{"formula": "tetragonal Ti₄C", "sg": "I4₁/amd", "xc": "DFT-PBEsol", "remark": "without LO-TO splitting", "highest-frequency Γ mode without LO–TO splitting [1/cm]": 570}
{"formula": "rhombohedral Y₄Ca₂SO₇", "sg": "R3m", "xc": "SevenNet-0 (machine-learned potential)", "remark": "without LO-TO splitting", "highest-frequency Γ mode without LO–TO splitting [1/cm]": 496}